- ordered AlTa0.5Nb0.5O4 (C2), V_O[0] center (site 2 of 4), supercell of 24 atoms: DSH theoretical widest DOS gap near the Fermi level E_F 2.707 eV, theoretical energy of the lowest unoccupied state relative to the highest occupied state 2.349 eV